{"formula": "NaHfZr2N4", "sg": "Cmmm", "xc": "DFT-r2SCAN", "magnetic moment per atom [μB per atom]": 0.00}
{"formula": "tetragonal LaCuSi₃", "sg": "I4mm, #107", "xc": "DFT (LDA)", "magnetic moment per atom [μB per atom]": 0.00}
{"formula": "orthorhombic ScVB₄", "sg": "Cmmm, #65", "xc": "DFT-r2SCAN", "average volume per atom [Å³/atom]": 9.2}
{"formula": "orthorhombic CsRbMoSe₄", "sg": "Pnma, #62", "xc": "r²SCAN+rVV10", "crystal density [g/cm3]": 4.39, "energy relative to competing phases [meV per atom]": -5, "cohesive energy Ec [eV/atom]": 3.65}
{"formula": "rhombohedral LiMnBr₃", "sg": "R3̄, #148", "xc": "r²SCAN+U, averaged at 300 K", "average effective mass of holes [mₑ]": 4.30}
{"formula": "fluorite-type niobium dihydride", "sg": "Fm3̄m, #225", "xc": "DFT-PBEsol", "intrinsic coherence length ξ0 [nm]": 1438, "product λ⟨ω²⟩ of EPC constant and mean square phonon frequency [meV²]": 1023, "intrinsic London penetration depth [nm]": 39, "ω_log [meV]": 22.8}
{"formula": "tetragonal CsInCl₂F₂", "sg": "P4/mmm, #123", "xc": "DFT-r2SCAN", "crystal density [g/cm3]": 3.87}
{"formula": "orthorhombic potassium trichloride", "sg": "Pbca, #61", "xc": "r²SCAN+rVV10", "mean refractive index change per unit pressure [10⁻³ per GPa]": 59.99, "max. AOFM for longitudinal acoustic waves [10⁻¹⁵ s³/kg]": 131.49, "maximum Brillouin figure of merit n⁷p²/(ρv) [10⁻⁹ m² s/kg]": 1803.3}